HfN$_3$Ti$_2$ (001) surface (No. 71), 18.5 Å film
functional: RPBE
remark: doubtful: it includes the strain energy of another functional's geometry
γ$_{surf}$: 2.52 J m-2

C54 titanium digermanide (100) surface, 3.7 Å film
functional: MS2
remark: doubtful: it includes the strain energy of another functional's geometry
γ$_{surf}$: 1.70 J m-2